1. In-Ga-O in the amorphous phase (In:Ga at. ratio 2:1), O atom (bonded to 2 In and 1 Ga; 3.28 Å from the defect) at an O vacancy (charge 0; the missing O was bonded to 1 In and 2 Ga; nearest metals In at 1.7 Å, Ga at 1.8 Å, Ga at 2.5 Å, Ga at 3.3 Å and In at 3.4 Å): HSE06 on r²SCAN geometries (remark: such values missed their lab check; a learned potential made the glass; includes a lasting rearrangement of the glass) ¹⁷O quadrupole coupling C_Q (eQV_zz/h) 6.24 MHz
2. bare TiN(100) versus amorphous SiO2 with 4.1 OH per nm², initial uptake of RuO4 after the inhibitor 1,3-dimethylimidazol-2-ylidene (100 Pa; a layer with a one-molecule gap in each cell wherever it stays, which leaves SiO2 with none), precursor at 10 Pa: transition-state theory on optB88-vdW//r²SCAN+rVV10 (no better than guessing on published processes) (remark: r2SCAN+rVV10 missed its lab check on sticking probabilities; first steps on ideal surfaces, not a film's selectivity; one patch of a glass that a learned potential made; the limits are for a further step that takes 1 s or no time; the slab has a lower form; this approach missed its lab check on selectivity; uptake on SiO2 may be too high; uptake on TiN(100) may be too high) lower limit of log10(uptake rate on TiN(100) / uptake rate on SiO₂) at 150 °C 10.1, lower limit of log10(uptake rate on TiN(100) / uptake rate on SiO₂) at 250 °C 9.0, lower limit of log10(uptake rate on TiN(100) / uptake rate on SiO₂) at 350 °C 8.2, upper bound on log10(r_TiN(100)/r_SiO₂) at 150 °C 22.2, upper bound on log10(r_TiN(100)/r_SiO₂) at 250 °C 21.1, upper bound on log10(r_TiN(100)/r_SiO₂) at 350 °C 20.3
3. reaction [Sb(OH)₆]⁻ + H₂O₂ ⇌ [Sb(HO₂)(OH)₅]⁻ + H₂O in aqueous solution, ligand, in any protonation state: peroxide: PBE0-D3(BJ)/SMD//B3LYP-D4 with 12 explicit outer waters (remark: not checked against measurements, and ωB97M-V/SMD's mean absolute error on binding constants is 1.8 log units) logarithm of the equilibrium constant (log_10 K) at 25 °C 2.4
4. the gas-phase dissociative ionization e⁻ + ZrEtCl3 → ZrEtCl2 + Cl⁺ + 2 e⁻: B2GP-PLYP-D3(BJ)//ωB97X-D3(BJ) (remark: not checked against measurements) thermodynamic threshold energy at 0 K 18.04 eV
5. adsorbate-free W(110), O atom (bonded to H and C, and to W of the surface) of intact adsorbed MeOH, at a coverage of 0.88/nm²: PBEsol ΔSCF on r²SCAN+rVV10 geometries (remark: not checked against measurements) core-level O 1s binding-energy shift (relative to O bonded to H and C in gaseous MeOH, after adding the adsorbate-free surface's work function) -0.66 eV
6. isolated neutral Pd–Os atom pair, energy: CM frame, scattering: classical, potential: repulsive part, state: lowest found: scalar-relativistic r²SCAN (remark: not checked against measurements) σ_m at 100 eV 4.97 Å², σ_m at 300 eV 3.35 Å², σ_m at 1000 eV 2.01 Å², σ_m at 3000 eV 1.14 Å²
7. initially clean rutile SnO₂(110) with 1.6 O atoms per nm² each replaced by 2 Cl atoms, simulation cell with a 1.29 nm² cross-section parallel to the surface: RPBE//r²SCAN+rVV10 (remark: sensitive to the slab's thickness) shift of the vacuum level from the unmodified surface, relative to the potential deep in the slab 0.33 eV
8. In-Ga-O in the amorphous phase (In:Ga at. ratio 1:2), Ga atom (bonded to 4 O at 1.81 to 1.86 Å), melt-quench model no. 1, without defects: r²SCAN (remark: such values missed their lab check; a learned potential made the glass) NQCC C_Q for Ga-71 11.4 MHz, quadrupolar asymmetry parameter η_Q 0.29